First-principles data

Within rev-vdW-DF2//r²SCAN+rVV10, the reaction O-H* + Ru(EtCp)2 → O-Ru(EtCp)* + EtCpH (Ru(EtCp)2 = bis(ethylcyclopentadienyl)ruthenium) on OH-terminated monoclinic HfO2(-111) (2.3 terminal and 2.3 bridging OH nm⁻²) (1.31 nm² cell) (remark: not checked against measurements) is found to have a reaction energy before product desorption, relative to the separated reactants of 0.45 eV, a ΔE_rxn (separated reactants → separated products) of 1.96 eV, an energy of the separated products relative to the separated reactants, with surface annealing of 1.72 eV and a byproduct desorption energy, E_des of 1.51 eV.